According to PBE, Al substituting for Cd in CdMgS2 (space group P3m1) (1 in 9) (remark: doubtful: it includes the strain energy of another functional's geometry) has a substitution energy of 0.2 eV.
According to LDA, W substituting for Nb in Ca2BiNbO6 (space group Amm2) (1 in 4) has a net spin moment of the cell of 0.999 μB and a largest spin moment on one atom of 0.531 μB.